Simulation summary

r2SCAN+rVV10 predicts that TiSiN$_2$F (No. 160) has a density of 3.79 g/cm³, an energy above competing phases of 235 meV/atom, a cohesive energy of 5.95 eV/atom and a states at Fermi level of 0.26 per eV per atom. PBEsol predicts that ZrNiSiH (P-6m2) has a density of 6.40 g/cm³ and a states at Fermi level of 0.40 per eV per atom. r2SCAN gives Ti$_2$SnAs (No. 187) a density of 6.11 g/cm³, an energy above competing phases of 151 meV/atom, a cohesive energy of 4.46 eV/atom and a states at Fermi level of 1.00 per eV per atom. r2SCAN predicts that Sm$_2$ONBr (No. 156) has a density of 6.81 g/cm³ and an energy above competing phases of 5 meV/atom. PBE gives K$_3$ICl$_4$ (No. 164) a density of 2.18 g/cm³, an energy above competing phases of 12 meV/atom and a cohesive energy of 2.75 eV/atom. r2SCAN+rVV10 predicts that LiInI (No. 129) has a density of 5.07 g/cm³, an energy above competing phases of 62 meV/atom, a cohesive energy of 2.76 eV/atom and a states at Fermi level of 0.14 per eV per atom. r2SCAN gives NaNdS$_2$ (No. 166) a density of 3.93 g/cm³ and an energy above competing phases of -88 meV/atom. PBE gives RhIr2 (I4/mmm) a density of 18.81 g/cm³, an energy above competing phases of -3 meV/atom, a cohesive energy of 6.82 eV/atom and a states at Fermi level of 1.01 per eV per atom. r2SCAN gives LiBaPO$_4$ (No. 159) a density of 4.03 g/cm³, an energy above competing phases of 7 meV/atom and a cohesive energy of 5.55 eV/atom. r2SCAN gives TiIrSn (No. 216) a density of 10.14 g/cm³, an energy above competing phases of 59 meV/atom, a cohesive energy of 5.69 eV/atom and a states at Fermi level of 0.86 per eV per atom. r2SCAN gives LiAuS$_2$ (No. 12) a density of 5.74 g/cm³, an energy above competing phases of 24 meV/atom and a cohesive energy of 3.33 eV/atom. r2SCAN predicts that ThSi (Fm-3m) has a density of 7.80 g/cm³, an energy above competing phases of 9 meV/atom, a cohesive energy of 6.01 eV/atom and a states at Fermi level of 0.27 per eV per atom. In the lab, ThSi (Pnma) shows a density of 8.92 g/cm³ (theoretical density). optB88-vdW gives Hg2SCN (C2/m) a density of 6.63 g/cm³. PBE predicts that LiScCuZn (F-43m) has a density of 4.64 g/cm³, an energy above competing phases of 87 meV/atom, a cohesive energy of 2.76 eV/atom and a states at Fermi level of 0.78 per eV per atom. PBEsol gives TiVSi$_4$ (No. 22) a density of 4.47 g/cm³ and a states at Fermi level of 0.32 per eV per atom. r2SCAN gives LiTlO$_2$ (No. 227) a density of 8.34 g/cm³, an energy above competing phases of 45 meV/atom and a cohesive energy of 3.54 eV/atom. r2SCAN+rVV10 predicts that RbNaCuI3 (Cmcm) has a density of 4.49 g/cm³, an energy above competing phases of 10 meV/atom and a cohesive energy of 2.86 eV/atom. r2SCAN+rVV10 predicts that NbTcO6 (R3) has a density of 4.65 g/cm³, an energy above competing phases of 89 meV/atom and a cohesive energy of 5.79 eV/atom. r2SCAN gives Cs$_2$Pb$_2$Si$_4$O$_{11}$ (No. 42) a density of 4.51 g/cm³ and a cohesive energy of 5.49 eV/atom. r2SCAN+rVV10 predicts that Na4P2S6 (C2/m) has a density of 2.17 g/cm³, an energy above competing phases of -46 meV/atom and a cohesive energy of 3.52 eV/atom. r2SCAN predicts that BaSrSnO$_4$ (No. 36) has a density of 6.17 g/cm³, an energy above competing phases of 17 meV/atom and a cohesive energy of 5.25 eV/atom. r2SCAN+rVV10 predicts that Li$_4$ZnAs$_2$ (No. 31) has a density of 3.75 g/cm³ and a cohesive energy of 2.76 eV/atom. r2SCAN gives Sn$_2$SbSF$_5$ (No. 6) a density of 4.22 g/cm³, an energy above competing phases of 104 meV/atom and a cohesive energy of 3.75 eV/atom. r2SCAN+rVV10 predicts that Ra2SrBr6 (I4/mmm) has a density of 4.97 g/cm³, an energy above competing phases of 39 meV/atom and a cohesive energy of 4.02 eV/atom.